DFT results

At the r²SCAN level, the (101) BaCaSb3 surface (#52) (remark: on (101), N next to Ba and Ca, H to Ba and Sb) shows an energy barrier for NH3 dissociation from the molecularly adsorbed state (r²SCAN) of 1.28 eV, an E_a(NH3(g) dissociative adsorption, r2SCAN) of 0.40 eV and a NH3 dissociation TS energy (r2SCAN) of 0.401 eV. According to r²SCAN, the (011) Dy3Cu4Sn4 surface (#71) (remark: on (011), N next to Dy, H to Dy and Sn) has an energy barrier for NH3 dissociation from the molecularly adsorbed state (r²SCAN) of 1.24 eV, an E_a(NH3(g) dissociative adsorption, r2SCAN) of 0.04 eV, a DFT-r2SCAN energy of side-by-side NH3 dissociation products of -0.41 eV and a NH3 dissociation TS energy (r2SCAN) of 0.04 eV. At the r²SCAN level, the (110) Mg17Al11Pb surface (#8) (remark: on the MgAl side of (110), next to Mg) shows an energy barrier for NH3 dissociation from the molecularly adsorbed state (r²SCAN) of 1.30 eV, an E_a(NH3(g) dissociative adsorption, r2SCAN) of 0.40 eV, a DFT-r2SCAN energy of side-by-side NH3 dissociation products of -1.45 eV and a NH3 dissociation TS energy (r2SCAN) of 0.395 eV. At the r²SCAN level, the (10-11) Sc4SbS3 surface (#194) (remark: on the first side of (10−11), next to Sc) shows an energy barrier for NH3 dissociation from the molecularly adsorbed state (r²SCAN) of 0.52 eV, a DFT-r2SCAN energy of side-by-side NH3 dissociation products of -3.33 eV and a NH3 dissociation TS energy (r2SCAN) of -0.762 eV. At the r²SCAN level, the (110) Heusler Ni2TaAl surface (remark: on (110), N next to Ta, H to Ni and Ta) shows an energy barrier for NH3 dissociation from the molecularly adsorbed state (r²SCAN) of 0.85 eV, a DFT-r2SCAN energy of side-by-side NH3 dissociation products of -2.14 eV and a NH3 dissociation TS energy (r2SCAN) of -0.622 eV. According to r²SCAN, the (011) surface of NaBa3O (Amm2) (remark: on the Ba side of (011), N next to Ba, H to Ba and O) has an energy barrier for NH3 dissociation from the molecularly adsorbed state (r²SCAN) of 0.51 eV and a NH3 dissociation TS energy (r2SCAN) of -0.034 eV. According to r²SCAN, the (101) surface of Y5NiS4 (C2/m) (remark: on (101), N next to Y, H to Ni and Y) has an energy barrier for NH3 dissociation from the molecularly adsorbed state (r²SCAN) of 0.73 eV and a NH3 dissociation TS energy (r2SCAN) of -0.242 eV. At the r²SCAN level, the (0001) ThHg3 surface (#194) (remark: on (0001), N next to Th, H to Hg and Th) shows an energy barrier for NH3 dissociation from the molecularly adsorbed state (r²SCAN) of 1.01 eV, a NH3 dissociation TS energy (r2SCAN) of -0.148 eV and a DFT-r2SCAN energy of side-by-side NH3 dissociation products of -1.07 eV. At the r²SCAN level, the (111) LiCa4Ga surface (#216) (remark: on the Ca side of (111), N next to Ca, H to Ca and Ga) shows an energy barrier for NH3 dissociation from the molecularly adsorbed state (r²SCAN) of 0.82 eV, an E_a(NH3(g) dissociative adsorption, r2SCAN) of 0.04 eV, a DFT-r2SCAN energy of side-by-side NH3 dissociation products of -2.13 eV and a NH3 dissociation TS energy (r2SCAN) of 0.04 eV. At the r²SCAN level, the (10-10) AuGaO2 surface (#194) (remark: on (10−10), N next to Ga, H to O) shows an energy barrier for NH3 dissociation from the molecularly adsorbed state (r²SCAN) of 0.94 eV, a DFT-r2SCAN energy of side-by-side NH3 dissociation products of -0.20 eV and a NH3 dissociation TS energy (r2SCAN) of -0.172 eV. According to r²SCAN, the (010) Li2Ca6Tl surface (#69) (remark: on (010), next to Ca) has an energy barrier for NH3 dissociation from the molecularly adsorbed state (r²SCAN) of 0.84 eV, an E_a(NH3(g) dissociative adsorption, r2SCAN) of 0.09 eV and a NH3 dissociation TS energy (r2SCAN) of 0.088 eV. At the r²SCAN level, the (001) PrCoB surface (#129) (remark: on (001), next to Pr) shows an energy barrier for NH3 dissociation from the molecularly adsorbed state (r²SCAN) of 0.93 eV, an E_a(NH3(g) dissociative adsorption, r2SCAN) of 0.34 eV, a DFT-r2SCAN energy of side-by-side NH3 dissociation products of -1.58 eV and a NH3 dissociation TS energy (r2SCAN) of 0.337 eV. At the r²SCAN level, the (001) La4AuGe3 surface (#25) (remark: on the first side of (001), N next to La, H to Au and La) shows an energy barrier for NH3 dissociation from the molecularly adsorbed state (r²SCAN) of 0.64 eV and a NH3 dissociation TS energy (r2SCAN) of -0.103 eV. At the r²SCAN level, the (013) surface of Sc3As2 (Pnma) (remark: on (013), N next to Sc, H to As and Sc) shows an energy barrier for NH3 dissociation from the molecularly adsorbed state (r²SCAN) of 0.64 eV, a DFT-r2SCAN energy of side-by-side NH3 dissociation products of -1.51 eV and a NH3 dissociation TS energy (r2SCAN) of -0.592 eV. According to r²SCAN, the (111) MgCuSn surface (#216) (remark: on the Mg side of (111), N next to Mg, H to Cu) has an energy barrier for NH3 dissociation from the molecularly adsorbed state (r²SCAN) of 1.16 eV, an E_a(NH3(g) dissociative adsorption, r2SCAN) of 0.16 eV and a NH3 dissociation TS energy (r2SCAN) of 0.156 eV. At the r²SCAN level, the (110) Hf4Co7Ge6 surface (#229) (remark: on the Hf2CoGe2 side of (110), N next to Hf, H to Co and Hf) shows an energy barrier for NH3 dissociation from the molecularly adsorbed state (r²SCAN) of 0.67 eV, a NH3 dissociation TS energy (r2SCAN) of -0.573 eV and a DFT-r2SCAN energy of side-by-side NH3 dissociation products of -1.97 eV. At the r²SCAN level, the (10-10) ThFeCo4 surface (#187) (remark: on the ThCo side of (10−10), N next to Th, H to Co and Th) shows an energy barrier for NH3 dissociation from the molecularly adsorbed state (r²SCAN) of 0.60 eV and a NH3 dissociation TS energy (r2SCAN) of -0.265 eV. At the r²SCAN level, the (103) surface of GdMn2Ge2 (I4/mmm) (remark: on (103), N next to Mn, H to Ge and Mn) shows an energy barrier for NH3 dissociation from the molecularly adsorbed state (r²SCAN) of 1.57 eV, an E_a(NH3(g) dissociative adsorption, r2SCAN) of 0.55 eV and a NH3 dissociation TS energy (r2SCAN) of 0.553 eV. At the r²SCAN level, the (31-3) η2-CuAl surface (remark: on (31−3), N next to Al, H to Cu) shows an energy barrier for NH3 dissociation from the molecularly adsorbed state (r²SCAN) of 0.95 eV and a NH3 dissociation TS energy (r2SCAN) of -0.13 eV. According to r²SCAN, the (110) surface of Li15Pb4 (I-43d) (remark: on the second side of (110), N next to Li, H to Li and Pb) has an energy barrier for NH3 dissociation from the molecularly adsorbed state (r²SCAN) of 0.91 eV, an E_a(NH3(g) dissociative adsorption, r2SCAN) of 0.11 eV, a DFT-r2SCAN energy of side-by-side NH3 dissociation products of -0.90 eV and a NH3 dissociation TS energy (r2SCAN) of 0.109 eV. At the r²SCAN level, the (001) ThAsS surface (#129) (remark: on (001), N next to Th, H to S) shows an energy barrier for NH3 dissociation from the molecularly adsorbed state (r²SCAN) of 1.84 eV, an E_a(NH3(g) dissociative adsorption, r2SCAN) of 0.97 eV, a DFT-r2SCAN energy of side-by-side NH3 dissociation products of 0.93 eV and a NH3 dissociation TS energy (r2SCAN) of 0.975 eV. At the r²SCAN level, the (112) CuAu-I In0.5Al0.5As surface (remark: on (112), N next to Al, H to As) shows an energy barrier for NH3 dissociation from the molecularly adsorbed state (r²SCAN) of 1.12 eV, a DFT-r2SCAN energy of side-by-side NH3 dissociation products of -0.73 eV and a NH3 dissociation TS energy (r2SCAN) of -0.405 eV. At the r²SCAN level, the (001) Zr5BN4 surface (#87) (remark: on (001), N next to Zr, H to B and Zr) shows an energy barrier for NH3 dissociation from the molecularly adsorbed state (r²SCAN) of 0.74 eV, a DFT-r2SCAN energy of side-by-side NH3 dissociation products of -1.04 eV and a NH3 dissociation TS energy (r2SCAN) of -0.068 eV. At the r²SCAN level, the (103) surface of ScTi2N2 (Immm) (remark: on (103), N next to Sc, H to Sc and Ti) shows an energy barrier for NH3 dissociation from the molecularly adsorbed state (r²SCAN) of 0.75 eV and a NH3 dissociation TS energy (r2SCAN) of -0.056 eV.